r2SCAN+U run on triclinic Sr16PdCr7W8O48 (P-1) finished: formation energy = -2.74 eV/atom
DFT (r2SCAN) run on tetragonal Pd4B (P4_122) finished: formation energy = -0.24 eV/atom